* C7H13Cl2N (P212121): rVV10 computed minimum direct band gap 4.717 eV
* Mg2CuScSe4 (I-4), at a pressure of 6 GPa: DFT (PBEsol) volume 22.8 A^3/atom
* Co2NiAl2 (R3m): DFT (r2SCAN) density of states within about 0.2 eV of the Fermi energy 0.797 states/eV per atom, electron spin polarization in an energy window around EF -55.69 %, polycrystalline shear modulus in the Voigt-Reuss-Hill approximation 74.91 GPa, VRH-averaged elastic modulus E 193.5 GPa, C11 297.8 GPa, C12 89.11 GPa
* Co6AgCu (C2/m): SevenNet-0 (machine-learned potential) (remark: without LO-TO splitting) highest phonon wavenumber at q = 0 (without LO–TO splitting) 254 cm^-1
* LiYCu4 (F-43m): PET-MAD-S 1.6 (machine-learned potential) polycrystalline shear modulus in the Voigt-Reuss-Hill approximation 33.15 GPa, VRH-averaged elastic modulus E 88.63 GPa, C11 123.4 GPa, C12 74.05 GPa, C44 40.37 GPa, Poisson's ratio (Hill) 0.337
* GaSnBi (I4mm): DFT (r2SCAN) density of states within about 0.2 eV of the Fermi energy 0.481 states/eV per atom, Fermi velocity averaged over the Fermi surface 11.39 10⁵ m/s
* LiAgAuTaTe4 (P222): hybrid DFT (HSE06) computed minimum direct band gap 1.698 eV
* AsAuF6 (Fm-3m), on the lattice of SbAuF6: DFT (r2SCAN) mean nearest-neighbour (NN) spacing 1.862 Å, average of the 6 shortest interatomic distances from the As site 1.757 Å
* Ca2PtNi3 (R-3m): WC density of states within about 0.2 eV of the Fermi energy 0.877 states/eV per atom
* HfZrSnS3Se3 (Cm), on the lattice of HfZrTiS3Se3: HSE06+D3(BJ) (remark: doubtful) k at 589 nm 0.608
* CdGeO3 (R-3c): PBE0 E_onset (α = 10 μm⁻¹) 5.035 eV, reflectivity at 589 nm 10.74 %, refractive index n (λ = 589 nm) 1.975, k at 589 nm 0.000, refractive index n (λ = 193 nm) 2.255, k at 193 nm 0.337
* ScIrCoSi (F-43m): r2SCAN+rVV10 volume 13.7 A^3/atom
* Nd2CuO4 (I4/mmm): r2SCAN-L total magnetic moment per atom 0.83 μB/atom
* TaMo3 (Immm): mBEEF (remark: doubtful: it includes the strain energy of another functional's geometry) ΔEf -0.12 eV per atom
* Pb3SnTeSSe2 (C2/m): DFT (r2SCAN) lattice constant a 28.78 Å, b 4.373 Å, unit cell dimension c 7.534 Å, density 7.445 g/cm^3, mean nearest-neighbour (NN) spacing 3.048 Å, β angle of the conventional unit cell 95.31 deg
* Sr4RhAg3 (R-3m): PBEsol+SOC density of states within about 0.2 eV of the Fermi energy 0.539 states/eV per atom